Calculated properties

Compound  Space group  Case  Functional  Remark  Result
amorphous In-Zn oxide (In:Zn = 5:1)  -  O atom (bonded to 3 In; 3.97 Å from the defect) at interstitial H (charge +1; as a hydroxyl; nearest metals Zn at 2.4 Å, In at 2.6 Å, In at 2.7 Å, In at 3.0 Å and In at 3.1 Å)  r2SCAN  not checked against measurements; a learned potential made the glass; without the cell's charged background, about 0.2 eV higher per unit of positive charge; with the core hole its sign may differ  initial-state contribution to the O 1s binding energy shift from the average over O atoms in the defect-free film 0.16 eV; O 1s BE shift (initial state only, same atom, defective minus pristine) 0.19 eV
SiO₂/4H-SiC(11̄00) interface  -  C atom (bonded to 4 Si at 1.87 to 1.89 Å; 3.2 Å from the defect's centre; 3.7 Å into the 4H-SiC from the interface) at a C vacancy (charge 0; 5.6 Å into the 4H-SiC from the interface) in a stack  HSE06 ΔSCF  atoms' shifts narrowly missed their lab check; one small model of the interface  C 1s CLS vs. the mean BE inside defect-free 4H-SiC -0.11 eV
Ga₃AlP₄  P4̄3m, No. 215  Co_{Al} defect, an ordered alloy  r²SCAN with HSE06 band edges  less sure for a partly filled d or f shell; a charge may not be stable; this method missed its lab check  E(1-/2-) - E_VBM 2.13 eV; E_CBM - E(1-/2-) 0.15 eV
amorphous HfO2 with 6.7 OH per nm²  -  surface Hf atom (bonded to 6 O, and to I of the adsorbate; 3.2 Å below the adsorbate-free surface's top heavy atom) beside reacted SiI4 (split into I3Si (on O) and I (on Hf)), coverage 0.84 per nm²  HSE06 ΔSCF on r²SCAN+rVV10 geometries  its lab check passed, but had no case like this; one small patch, and a learned potential made the glass; other products may be lower; less sure for a transition metal in a compound  ΔBE(Hf 4f7/2) vs. the substrate peak 0.34 eV
WO₃  P2₁/c, No. 14  Mo_{W} defect  HSE06  this charge state isn't settled  nearest-neighbour Mo–O distance, charge state +2 1.73 angstrom; magnitude of the Mo displacement from its lattice site for defect charge +2 0.43 angstrom
α-Al2O3  R-3c  Hf on Al's site next to La on Al's site, charge 0, spin 1/2, about C3 symmetry, nucleus: O with 3 Al at 1.84 to 1.98 Å and 1 Hf at 2.06 Å, 2.06 Å from the atom with the most spin, mean of 3 alike  DD-PBE0 on HSE06 geometries  -  isotropic ¹⁷O hyperfine constant A_iso 0.99 MHz; A_dip(¹⁷O) (A∥ = A_iso + 2A_dip) -2.58 MHz; C_Q(¹⁷O) 2.59 MHz; N↑ − N↓ in the atom's Voronoi cell 0.032 electrons
polar o-Hf₀.₂₅Zr₀.₇₅O₂ with 6.25% of the cations replaced by Mg and 3.12% of the O sites left vacant as compensation  -  stress-free, one quasi-random Zr23Hf7Mg2O62 cell, uniform polarization reversal with oxygen crossing the cation planes, through Pbcm  r²SCAN+rVV10  this method missed its lab check; real films switch at far lower fields  forward-switching intrinsic E_c, from the steepest gradient of the energy–polarization path 18.8 MV/cm; homogeneous-switching coercive field from the path's steepest slope, backward 13.2 MV/cm
the product complex of the gas-phase ligand exchange WO2Cl2 + SiH(CH3)3 → WH(O)2Cl + SiCl(CH3)3  -  singlet  PW6B95-D3(BJ)//ωB97X-D3(BJ)  not checked against measurements  H − H(separated reactants) at 298 K -13.5 kJ/mol
ScF₃(100) surface at a six-coordinate site  -  ligand transfer F* + AlCl(CH3)2 → CH3* + AlFCl(CH3), which hands CH3 to a top Sc atom (originally bonded to 6 F), 1.62 nm² cell  rev-vdW-DF2//r²SCAN+rVV10  r2SCAN+rVV10 missed its lab check on barriers; a higher saddle may lie on the way; a more strongly bound state lies off this path  overall activation barrier including product desorption (maximum energy increase from any state to a subsequent one) 2.62 eV
Ag adatom on Al(110)  -  -  transition-state theory on PBEsol with r²SCAN+rVV10's prefactor  the same calculation in r2SCAN+rVV10 missed its lab check on barriers  hopping rate per path in the easiest direction at 25 °C 9000 s⁻¹; hopping rate per path in the easiest direction at 100 °C 440000 s⁻¹; hopping rate per path in the easiest direction at 250 °C 3.8e+07 s⁻¹; hopping rate per path in the easiest direction at 400 °C 4.5e+08 s⁻¹
amorphous In-Zn oxide (In:Zn = 2:1)  -  24 Zn atoms, defect-free, quenched sample 3  r2SCAN  such values missed their lab check; a learned potential made the glass  mean absolute ⁶⁷Zn quadrupolar coupling constant C_Q over all sites 23.0 MHz; average absolute ⁶⁷Zn NQCC (C_Q) across the 19 sites bonded to 4 O atoms 23.1 MHz; average absolute ⁶⁷Zn NQCC (C_Q) across the 4 sites bonded to 5 O atoms 15.2 MHz
the reactant complex of the gas-phase protolysis NbI5 + H2O2 → Nb(OOH)I4 + HI  -  singlet  ωB97X-D3(BJ)  -  entropy difference ΔS vs. free reactants (298 K, 1 bar) -157.8 J/(mol K); Hirshfeld charge of the first reactant fragment -0.07 e